Within PET-OMat-S (machine-learned potential), AlMo4Se8 [#160] (remark: doubtful) is found to have a bulk modulus of 75 GPa.